At the r²SCAN level, a Zn atom (bonded to 4 O; 3.74 Å from the defect) at an O vacancy with one H 3.1 Å away (charge -1; as H on metal; the missing O was bonded to 1 Ga and 2 Zn; the metals nearest to the vacant site are Zn at 1.6 Å, Ga at 1.6 Å, Zn at 2.2 Å, Zn at 2.6 Å and In at 3.3 Å) in amorphous phase of In-Ga-Zn-O with 2:1:1 cation stoichiometry (remark: such values missed their lab check; a learned potential made the glass; the structure isn't a minimum in HSE06; it may ionize in a larger cell; metals trap two of the electrons, and in HSE06 such forms are almost never as stable as charge +1) shows a ⁶⁷Zn C_Q of 21.1 MHz and a quadrupolar asymmetry of 0.89.

According to r²SCAN, a Zn atom (bonded to 4 O; to 5 O without the defect; 2.86 Å from the defect) at interstitial H (charge -1; as H on metal; nearest metals Ga at 1.6 Å, In at 2.1 Å, Zn at 2.9 Å, Zn at 3.4 Å and Zn at 3.4 Å) in amorphous phase of In-Ga-Zn-O with 1:2:1 cation stoichiometry (remark: such values missed their lab check; a learned potential made the glass; usually not the lowest form at this charge; includes a lasting rearrangement of the glass) has a ⁶⁷Zn C_Q of -14.1 MHz and a quadrupolar asymmetry of 0.40.

According to HSE06 on r2SCAN geometries, a Zn atom (bonded to 4 O; 3.38 Å from the defect) at an O vacancy (charge +2; the missing O was bonded to 1 Ga and 3 Zn; nearest metals Zn at 2.3 Å, Zn at 2.4 Å, Zn at 2.6 Å, Ga at 3.0 Å and Zn at 3.4 Å) in amorphous phase of In-Ga-Zn-O with 2:1:3 cation stoichiometry (remark: such values missed their lab check; a learned potential made the glass) has a ⁶⁷Zn C_Q of 14.4 MHz.

At the LAK on r2SCAN geometries level, a Zn atom (bonded to 4 O; 2.75 Å from the defect) at interstitial H (charge +1; as a hydroxyl; nearest metals Zn at 2.4 Å, Ga at 2.6 Å, Zn at 2.6 Å, Zn at 2.7 Å and In at 2.8 Å) in amorphous In-Ga-Zn oxide (In:Ga:Zn = 5:1:6) (remark: such values missed their lab check; a learned potential made the glass) shows a ⁶⁷Zn C_Q of 21.5 MHz.

According to LAK on r2SCAN geometries, a Zn atom (bonded to 5 O at 1.96 to 2.33 Å) in amorphous phase of In-Ga-Zn-O with 1:3:6 cation stoichiometry (defect-free, quenched sample 5) (remark: such values missed their lab check; a learned potential made the glass) has a ⁶⁷Zn C_Q of 12.0 MHz.

According to LAK on r2SCAN geometries, a Zn atom (bonded to 4 O; 3.10 Å from the defect) at an O vacancy holding two H (charge 0; as two H on metals; the missing O was bonded to 1 Ga and 3 Zn; nearest metals Ga at 1.8 Å, Zn at 2.1 Å, Zn at 2.2 Å, Zn at 3.1 Å and Zn at 3.2 Å) in a-GaZnO (Ga:Zn = 1:2) (remark: such values missed their lab check; a learned potential made the glass; includes a lasting rearrangement of the glass) has a ⁶⁷Zn C_Q of -33.0 MHz.

According to r²SCAN, a Zn atom (bonded to 4 O and 1 H; to 4 O without the defect; 1.81 Å from the defect) at an O vacancy holding two H (charge 0; as two H on metals; the missing O was bonded to 3 In and 1 Ga; nearest metals Ga at 1.9 Å, In at 2.3 Å, In at 2.4 Å, In at 2.8 Å and Zn at 3.3 Å) in low-density amorphous InGaZnO4 (5.53 g/cm³) (remark: such values missed their lab check; a learned potential made the glass; includes a lasting rearrangement of the glass; the sign means little, as η is near 1) has a ⁶⁷Zn C_Q of -6.9 MHz and a quadrupolar asymmetry of 0.98.

At the r²SCAN level, a Zn atom (bonded to 4 O; to 5 O without the defect; 3.50 Å from the defect) at interstitial H (charge -1; as H on metal; nearest metals Zn at 1.7 Å, Zn at 1.7 Å, Zn at 2.6 Å, In at 2.6 Å and In at 3.3 Å) in a-InZnO (In:Zn = 1:5) (remark: such values missed their lab check; a learned potential made the glass; usually not the lowest form at this charge) shows a ⁶⁷Zn C_Q of 19.2 MHz and a quadrupolar asymmetry of 0.88.

According to LAK on r2SCAN geometries, a Zn atom (bonded to 5 O at 1.97 to 2.10 Å) in amorphous phase of In-Ga-Zn-O with 1:4:1 cation stoichiometry (defect-free, quenched sample 7) (remark: such values missed their lab check; a learned potential made the glass) has a ⁶⁷Zn C_Q of 10.7 MHz.

According to LAK on r2SCAN geometries, a Zn atom (bonded to 4 O at 1.94 to 2.03 Å) in a-InZnO (In:Zn = 1:2) (defect-free, quenched sample 6) (remark: such values missed their lab check; a learned potential made the glass) has a ⁶⁷Zn C_Q of 16.1 MHz.

At the HSE06 on r2SCAN geometries level, a Zn atom (neighbours O at 1.98, 2.02 and 2.04 Å; H at 1.70 Å; nearest metal Zn at 2.92 Å; 1.7 Å from the defect) at an O vacancy holding one H (charge +1; as H on metal; the missing O was bonded to 2 In and 2 Zn; nearest metals In at 1.9 Å, Zn at 2.0 Å, Zn at 2.4 Å, In at 2.6 Å and Ga at 3.5 Å) in amorphous phase of In-Ga-Zn-O with 5:1:3 cation stoichiometry (remark: such values missed their lab check; a learned potential made the glass) shows a ⁶⁷Zn C_Q of -14.7 MHz and a quadrupolar asymmetry of 0.48.

According to LAK on r2SCAN geometries, a Zn atom (bonded to 5 O at 2.01 to 2.47 Å) in a-GaZnO (Ga:Zn = 1:5) (defect-free, quenched sample 6) (remark: such values missed their lab check; a learned potential made the glass) has a ⁶⁷Zn C_Q of -16.5 MHz.

At the HSE06 on r2SCAN geometries level, a Zn atom (with a share of the trapped electrons; neighbours O at 1.89, 1.93 and 2.18 Å; nearest metal Ga at 2.40 Å; 4.86 Å from the defect) at interstitial H (charge -1; as a hydroxyl; nearest metals Zn at 2.4 Å, Ga at 2.4 Å, Zn at 2.4 Å, Zn at 2.6 Å and Ga at 3.2 Å) in a-GaZnO (Ga:Zn = 1:1) (remark: such values missed their lab check; a learned potential made the glass; metals trap two of the electrons; includes a lasting rearrangement of the glass) shows a ⁶⁷Zn C_Q of 29.2 MHz and a quadrupolar asymmetry of 0.41.

According to HSE06 on r2SCAN geometries, a Zn atom (bonded to 4 O; 3.23 Å from the defect) at an O vacancy holding one H (charge -1; as H on metal; the missing O was bonded to 3 In; nearest metals In at 2.1 Å, In at 2.2 Å, In at 2.3 Å, Zn at 3.1 Å and Zn at 3.2 Å) in a-InZnO (In:Zn = 1:1) (remark: such values missed their lab check; a learned potential made the glass; it may ionize in a larger cell; metals trap two of the electrons, and in HSE06 such forms are almost never as stable as charge +1) has a ⁶⁷Zn C_Q of 18.4 MHz.

According to HSE06 on r2SCAN geometries, a Zn atom (bonded to 5 O; 3.04 Å from the defect) at an O vacancy holding two H (charge +2; as one H on metal and a hydroxyl; the missing O was bonded to 1 In and 3 Zn; nearest metals In at 1.9 Å, Zn at 2.2 Å, Zn at 2.2 Å, Zn at 2.3 Å and In at 3.3 Å) in amorphous In-Zn oxide (In:Zn = 1:3) (remark: such values missed their lab check; a learned potential made the glass) has a ⁶⁷Zn C_Q of -15.2 MHz.

According to r²SCAN, a Zn atom (bonded to 4 O; 3.51 Å from the defect) at an O vacancy holding one H (charge -1; as H on metal; the missing O was bonded to 2 In, 1 Ga and 1 Zn; nearest metals Zn at 2.0 Å, In at 2.2 Å, In at 2.3 Å, Ga at 2.5 Å and Ga at 3.3 Å) in amorphous phase of In-Ga-Zn-O with 4:1:1 cation stoichiometry (remark: such values missed their lab check; a learned potential made the glass; it may ionize in a larger cell; metals trap two of the electrons, and in HSE06 such forms are almost never as stable as charge +1) has a ⁶⁷Zn C_Q of 14.3 MHz and a quadrupolar asymmetry of 0.86.

At the r2SCAN with semicore states level, a Zn atom (bonded to 4 O at 1.91 to 2.06 Å) (the higher in coupling of 2 such) in a-InZnO (In:Zn = 2:1) (defect-free, quenched sample 5) (remark: such values missed their lab check; a learned potential made the glass) shows a ⁶⁷Zn C_Q of 42.6 MHz.

At the r²SCAN level, a Zn atom (bonded to 5 O and 1 H; to 4 O without the defect; 1.91 Å from the defect) at interstitial H (charge -1; as H on metal; nearest metals Zn at 1.6 Å, Zn at 1.9 Å, Ga at 2.5 Å, Zn at 2.6 Å and Ga at 3.0 Å) in amorphous phase of In-Ga-Zn-O with 1:1:2 cation stoichiometry (remark: such values missed their lab check; a learned potential made the glass; usually not the lowest form at this charge; the sign means little, as η is near 1) shows a ⁶⁷Zn C_Q of 10.2 MHz and a quadrupolar asymmetry of 0.91.

At the r²SCAN level, a Zn atom (bonded to 5 O; 3.29 Å from the defect) at an O vacancy holding two H (charge +2; as one H on metal and a hydroxyl; the missing O was bonded to 3 In and 1 Zn; nearest metals Zn at 1.9 Å, In at 2.1 Å, In at 2.2 Å, Ga at 3.7 Å and In at 3.8 Å) in amorphous In-Ga-Zn oxide (In:Ga:Zn = 2:1:2) (remark: such values missed their lab check; a learned potential made the glass) shows a ⁶⁷Zn C_Q of 11.9 MHz and a quadrupolar asymmetry of 0.52.

According to LAK on r2SCAN geometries, a Zn atom (bonded to 4 O; 3.47 Å from the defect) at interstitial H (charge -1; as H on metal; nearest metals In at 1.9 Å, Ga at 1.9 Å, Zn at 2.0 Å, Ga at 3.1 Å and Ga at 3.3 Å) in amorphous In-Ga-Zn oxide (In:Ga:Zn = 1:3:2) (remark: such values missed their lab check; a learned potential made the glass; usually not the lowest form at this charge) has a ⁶⁷Zn C_Q of -17.8 MHz.

At the r2SCAN with semicore states level, a Zn atom (bonded to 4 O at 1.88 to 2.22 Å) in a-GaZnO (Ga:Zn = 2:1) (defect-free, quenched sample 7) (remark: such values missed their lab check; a learned potential made the glass) shows a ⁶⁷Zn C_Q of -31.6 MHz.

At the LAK on r2SCAN geometries level, a Zn atom (bonded to 4 O; 2.97 Å from the defect) at interstitial H (charge +1; as a hydroxyl; nearest metals Zn at 2.4 Å, Ga at 2.4 Å, Zn at 2.6 Å, In at 2.7 Å and Ga at 2.8 Å) in amorphous In-Ga-Zn oxide (In:Ga:Zn = 1:1:4) (remark: such values missed their lab check; a learned potential made the glass; includes a lasting rearrangement of the glass) shows a ⁶⁷Zn C_Q of 11.7 MHz.

At the LAK on r2SCAN geometries level, a Zn atom (bonded to 5 O at 2.01 to 2.13 Å) in a-GaZnO (Ga:Zn = 5:1) (defect-free, quenched sample 4) (remark: such values missed their lab check; a learned potential made the glass; the sign means little, as η is near 1) shows a ⁶⁷Zn C_Q of -9.2 MHz.